First-principles data

Sc25Cd2N27 (space group Immm) (close pair) was studied in r²SCAN+rVV10, where its density of states within about 0.4 eV of the Fermi energy equals 0.207 states/eV per atom.
Ag replacing Ir (AgIr) (site 5 of 5) in Nb₅Ir₇ (space group Pmm2, orthorhombic) (sublattice concentration 1/14) was studied in HSE06, where its density of states within about 0.4 eV of the Fermi energy equals 0.629 states/eV per atom.
Within r²SCAN, Mn4CoNi15 (space group P4/mmm) is found to have a density of states within about 0.4 eV of the Fermi energy of 0.679 states/eV per atom, a spin polarization near the Fermi level of -46.39 % and a maximum atom-resolved spin moment of 3.651 μB.
Within r²SCAN, a neutral vacant Y site (VY) (4-fold site) in Y₅Ir₄In (space group P4/mmm, tetragonal) (40 atoms/cell) is found to have a density of states within about 0.4 eV of the Fermi energy of 0.453 states/eV per atom.
Within r²SCAN+D3(BJ)-ATM, vanadium replacing Ti in delta′-dititanium nitride (dopant: V, 25%) is found to have a density of states within about 0.4 eV of the Fermi energy of 0.526 states/eV per atom.
Within HSEsol, a neutral As vacancy in ScNi4As2 (space group P42/mnm) (28-atom cell) is found to have a density of states within about 0.4 eV of the Fermi energy of 0.488 states/eV per atom.
ZrTiIr (space group C2/m, monoclinic) was studied in r²SCAN, where its density of states within about 0.4 eV of the Fermi energy equals 0.714 states/eV per atom.
Within rev-vdW-DF2, a neutral vacant Ta site (VTa) (site 2 of 3) in ordered Ta₁.₅Nb₁.₅WC₂ (space group P3m1, trigonal) (48 atoms/cell) is found to have a density of states within about 0.4 eV of the Fermi energy of 0.442 states/eV per atom.